DFT results

C17H13FO4S (P-1)
functional: r2SCAN+rVV10
2p orbital population per C atom (occupied states): 2.7
centre of gravity of the occupied C 2p states with respect to the top of the valence band: -5.93 eV
1s orbital population per H atom (occupied states): 0.7
centre of gravity of the occupied H 1s states with respect to the top of the valence band: -6.52 eV
2p orbital population per O atom (occupied states): 4.3
centre of gravity of the occupied O 2p states with respect to the top of the valence band: -5.29 eV

C18H19NO2 (P-1, no. 2)
functional: r2SCAN+rVV10
2p orbital population per C atom (occupied states): 2.8
centre of gravity of the occupied C 2p states with respect to the top of the valence band: -4.24 eV
1s orbital population per H atom (occupied states): 0.7
centre of gravity of the occupied H 1s states with respect to the top of the valence band: -4.87 eV
2p orbital population per O atom (occupied states): 4.6
centre of gravity of the occupied O 2p states with respect to the top of the valence band: -2.89 eV

K2PbO3 (potassium plumbate) (P63/mcm, no. 193)
functional: r²SCAN
2p orbital population per O atom (occupied states): 5.0
centre of gravity of the occupied O 2p states with respect to the top of the valence band: -0.97 eV

VS3 (P21/m, no. 11)
functional: r2SCAN+rVV10
3d orbital population per V atom (occupied states): 3.8
DOS-weighted average of E − EF over occupied V 3d states: -2.86 eV
3p orbital population per S atom (occupied states): 4.3
DOS-weighted average of E − EF over occupied S 3p states: -3.91 eV

Rh4Sc2GeSi (Amm2, no. 38)
functional: r²SCAN
3d orbital population per Sc atom (occupied states): 1.8
DOS-weighted average of E − EF over occupied Sc 3d states: -2.41 eV
4d orbital population per Rh atom (occupied states): 8.4
DOS-weighted average of E − EF over occupied Rh 4d states: -2.76 eV
4s orbital population per Ge atom (occupied states): 1.4
DOS-weighted average of E − EF over occupied Ge 4s states: -9.53 eV

Zn2AgLa (Cmcm, no. 63)
functional: r²SCAN
3d orbital population per Zn atom (occupied states): 10
DOS-weighted average of E − EF over occupied Zn 3d states: -7.37 eV

Mn5Rh6Ge (Immm)
functional: r²SCAN
4p orbital population per Ge atom (occupied states): 2.9
DOS-weighted average of E − EF over occupied Ge 4p states: -4.49 eV

RhAsSe (Pca21, no. 29)
functional: r²SCAN
4d orbital population per Rh atom (occupied states): 8.2
centre of gravity of the occupied Rh 4d states with respect to the top of the valence band: -2.45 eV
4s orbital population per As atom (occupied states): 1.7
centre of gravity of the occupied As 4s states with respect to the top of the valence band: -10.72 eV
4p orbital population per As atom (occupied states): 3.2
centre of gravity of the occupied As 4p states with respect to the top of the valence band: -3.33 eV

CoSc2Si (Amm2, no. 38)
functional: r²SCAN
3d orbital population per Sc atom (occupied states): 1.9
DOS-weighted average of E − EF over occupied Sc 3d states: -1.72 eV
3d orbital population per Co atom (occupied states): 7.9
DOS-weighted average of E − EF over occupied Co 3d states: -1.90 eV
3p orbital population per Si atom (occupied states): 3.3
DOS-weighted average of E − EF over occupied Si 3p states: -2.84 eV

PbMn2I8 (C2/m)
functional: r2SCAN+U+rVV10
6s orbital population per Pb atom (occupied states): 2.0
centre of gravity of the occupied Pb 6s states with respect to the top of the valence band: -6.94 eV
6p orbital population per Pb atom (occupied states): 1.6
3d orbital population per Mn atom (occupied states): 5.3
centre of gravity of the occupied Mn 3d states with respect to the top of the valence band: -3.86 eV
5p orbital population per I atom (occupied states): 5.3

Ca9In4N (I4/m)
functional: r²SCAN
5s orbital population per In atom (occupied states): 1.6
DOS-weighted average of E − EF over occupied In 5s states: -5.22 eV
5p orbital population per In atom (occupied states): 3.4
DOS-weighted average of E − EF over occupied In 5p states: -1.09 eV
2p orbital population per N atom (occupied states): 4.9
DOS-weighted average of E − EF over occupied N 2p states: -2.25 eV

Ir2GeSi (P21/m, no. 11)
functional: r²SCAN
3p orbital population per Si atom (occupied states): 2.6
DOS-weighted average of E − EF over occupied Si 3p states: -4.55 eV

InZr3S (C2/m, no. 12)
functional: r²SCAN
4d orbital population per Zr atom (occupied states): 3.1
DOS-weighted average of E − EF over occupied Zr 4d states: -1.89 eV
5s orbital population per In atom (occupied states): 1.1
DOS-weighted average of E − EF over occupied In 5s states: -6.11 eV
5p orbital population per In atom (occupied states): 2.4
DOS-weighted average of E − EF over occupied In 5p states: -2.38 eV

Al4Au3Ca2Ge (P-4m2, no. 115)
functional: r²SCAN
5d orbital population per Au atom (occupied states): 9.6
DOS-weighted average of E − EF over occupied Au 5d states: -5.60 eV
3p orbital population per Al atom (occupied states): 2.5
DOS-weighted average of E − EF over occupied Al 3p states: -3.33 eV
4s orbital population per Ge atom (occupied states): 1.4
DOS-weighted average of E − EF over occupied Ge 4s states: -8.64 eV

PdPt2Ag6 (C2/m)
functional: r²SCAN
4d orbital population per Pd atom (occupied states): 9.6
DOS-weighted average of E − EF over occupied Pd 4d states: -2.07 eV
5d orbital population per Pt atom (occupied states): 9.2
DOS-weighted average of E − EF over occupied Pt 5d states: -2.47 eV
4d orbital population per Ag atom (occupied states): 9.9
DOS-weighted average of E − EF over occupied Ag 4d states: -4.51 eV

HgAg2GeSe3S (Cm, no. 8)
functional: r2SCAN+rVV10
4d orbital population per Ag atom (occupied states): 9.8
centre of gravity of the occupied Ag 4d states with respect to the top of the valence band: -3.44 eV
5d orbital population per Hg atom (occupied states): 10
centre of gravity of the occupied Hg 5d states with respect to the top of the valence band: -6.92 eV
4s orbital population per Ge atom (occupied states): 1.3
centre of gravity of the occupied Ge 4s states with respect to the top of the valence band: -10.19 eV

CsBa2N15 (Pnma, no. 62)
functional: r²SCAN
5p orbital population per Cs atom (occupied states): 6.0
centre of gravity of the occupied Cs 5p states with respect to the top of the valence band: -7.18 eV
5p orbital population per Ba atom (occupied states): 6.0
centre of gravity of the occupied Ba 5p states with respect to the top of the valence band: -11.19 eV
2p orbital population per N atom (occupied states): 3.3
centre of gravity of the occupied N 2p states with respect to the top of the valence band: -4.07 eV

Ca2Ni2Sn (C2/c)
functional: r²SCAN
3d orbital population per Ni atom (occupied states): 9.0
DOS-weighted average of E − EF over occupied Ni 3d states: -1.61 eV
5s orbital population per Sn atom (occupied states): 1.6
DOS-weighted average of E − EF over occupied Sn 5s states: -7.78 eV
5p orbital population per Sn atom (occupied states): 3.7
DOS-weighted average of E − EF over occupied Sn 5p states: -2.76 eV

Sn3S (Pmm2, no. 25)
functional: r2SCAN+rVV10
5s orbital population per Sn atom (occupied states): 1.6
DOS-weighted average of E − EF over occupied Sn 5s states: -7.11 eV
5p orbital population per Sn atom (occupied states): 2.3
DOS-weighted average of E − EF over occupied Sn 5p states: -3.69 eV
3p orbital population per S atom (occupied states): 4.6
DOS-weighted average of E − EF over occupied S 3p states: -3.86 eV

Sr2ZnNi2(PO4)4 (P1)
functional: r2SCAN+U
3d orbital population per Zn atom (occupied states): 9.9
centre of gravity of the occupied Zn 3d states with respect to the top of the valence band: -4.43 eV
3d orbital population per Ni atom (occupied states): 8.1
centre of gravity of the occupied Ni 3d states with respect to the top of the valence band: -3.15 eV
3p orbital population per P atom (occupied states): 1.0
centre of gravity of the occupied P 3p states with respect to the top of the valence band: -5.14 eV

Sc3Y5S8 (R-3m, no. 166)
functional: r²SCAN
4d orbital population per Y atom (occupied states): 2.2
3d orbital population per Sc atom (occupied states): 1.9
DOS-weighted average of E − EF over occupied Sc 3d states: -3.37 eV
3p orbital population per S atom (occupied states): 4.7
DOS-weighted average of E − EF over occupied S 3p states: -5.60 eV

Ga2Zn7Sc3 (R-3m, no. 166)
functional: r²SCAN
4p orbital population per Ga atom (occupied states): 3.0
DOS-weighted average of E − EF over occupied Ga 4p states: -3.84 eV

GaHo3S6 (Cmc21, no. 36)
functional: r²SCAN
5d orbital population per Ho atom (occupied states): 1.8
4s orbital population per Ga atom (occupied states): 0.9
centre of gravity of the occupied Ga 4s states with respect to the top of the valence band: -7.65 eV
4p orbital population per Ga atom (occupied states): 1.7
3p orbital population per S atom (occupied states): 4.7
centre of gravity of the occupied S 3p states with respect to the top of the valence band: -2.08 eV

SbAsS3 (Pnma, no. 62)
functional: r2SCAN+rVV10
3p orbital population per S atom (occupied states): 4.5
centre of gravity of the occupied S 3p states with respect to the top of the valence band: -2.78 eV

Np2BaRb2O7 (I4/mmm, no. 139)
functional: r2SCAN+U
5f orbital population per Np atom (occupied states): 3.6
centre of gravity of the occupied Np 5f states with respect to the top of the valence band: -2.02 eV
2p orbital population per O atom (occupied states): 4.8
centre of gravity of the occupied O 2p states with respect to the top of the valence band: -3.21 eV

CdNaRb2F6 (Fm-3m, no. 225)
functional: r²SCAN
4p orbital population per Rb atom (occupied states): 6.0
DOS-weighted average of E − EF over occupied Rb 4p states: -7.54 eV
4d orbital population per Cd atom (occupied states): 9.7
DOS-weighted average of E − EF over occupied Cd 4d states: -5.80 eV
2p orbital population per F atom (occupied states): 5.7
DOS-weighted average of E − EF over occupied F 2p states: -1.66 eV

NpErBa2S6 (P21/c, no. 14)
functional: r2SCAN+rVV10
5p orbital population per Ba atom (occupied states): 6.0
centre of gravity of the occupied Ba 5p states with respect to the top of the valence band: -12.09 eV
5d orbital population per Er atom (occupied states): 1.9
6d orbital population per Np atom (occupied states): 2.7
5f orbital population per Np atom (occupied states): 3.9
centre of gravity of the occupied Np 5f states with respect to the top of the valence band: -1.06 eV

Hf2Ir5Sn (Pbam)
functional: r²SCAN
5d orbital population per Hf atom (occupied states): 3.0
DOS-weighted average of E − EF over occupied Hf 5d states: -3.71 eV
5d orbital population per Ir atom (occupied states): 8.0
DOS-weighted average of E − EF over occupied Ir 5d states: -3.18 eV
5s orbital population per Sn atom (occupied states): 1.3
DOS-weighted average of E − EF over occupied Sn 5s states: -9.12 eV

Zn3(TeO3)2Cl2 (C2/m)
functional: r2SCAN+rVV10
3p orbital population per Cl atom (occupied states): 5.7
centre of gravity of the occupied Cl 3p states with respect to the top of the valence band: -1.83 eV
2p orbital population per O atom (occupied states): 5.1
centre of gravity of the occupied O 2p states with respect to the top of the valence band: -3.27 eV

Pt4Pd3Nb (I4/mmm, no. 139)
functional: r²SCAN
4d orbital population per Nb atom (occupied states): 3.9
DOS-weighted average of E − EF over occupied Nb 4d states: -3.85 eV
4d orbital population per Pd atom (occupied states): 9.3
DOS-weighted average of E − EF over occupied Pd 4d states: -2.90 eV
5d orbital population per Pt atom (occupied states): 8.9
DOS-weighted average of E − EF over occupied Pt 5d states: -3.48 eV

Mg2Th (Fd-3m, no. 227)
functional: r²SCAN
6d orbital population per Th atom (occupied states): 3.8
DOS-weighted average of E − EF over occupied Th 6d states: -1.30 eV
5f orbital population per Th atom (occupied states): 0.3
DOS-weighted average of E − EF over occupied Th 5f states: -0.72 eV

PtRhV2 (P4/mmm, no. 123)
functional: r²SCAN
3d orbital population per V atom (occupied states): 3.8
DOS-weighted average of E − EF over occupied V 3d states: -1.84 eV
4d orbital population per Rh atom (occupied states): 8.3
DOS-weighted average of E − EF over occupied Rh 4d states: -3.10 eV
5d orbital population per Pt atom (occupied states): 8.8
DOS-weighted average of E − EF over occupied Pt 5d states: -4.32 eV